compound & symmetry & case & theory & remark & isotropic ³¹P hyperfine coupling a [MHz] & axial ³¹P hyperfine coupling b (A∥ = a + 2b) [MHz] \\
\hline
zinc-blende GaP & F-43m & W on Ga's site, charge +1, spin 1, about Td symmetry, nucleus: P with 1 W at 2.36 Å and 3 Ga at 2.40 Å, 2.36 Å from the atom with the most spin, mean of 4 alike & HSE06 & the isotropic part lacks core polarization & -50.6 & -4.14 \\